r²SCAN+rVV10 gives the band of the bend of OH bonded to Ge (the higher in wavenumber of 2 such; one mode per cell) at the reacting site after the step Ge-O-H* + Hf(NMe2)4 → Ge-O-Hf(NMe2)3* + HNMe2 (earlier: GeCl4 binds at O-H and loses Cl as HCl, then H2O replaces the grafted group's Cl with OH, releasing HCl (three times)) on low-cristobalite SiO2(101) (single-silanol coverage: 4.9 nm⁻²) (simulation cell of 1.6 nm²) (remark: not checked against measurements; the product may have lower forms) a surface-normal component of the infrared intensity per cell of 6.0 km/mol.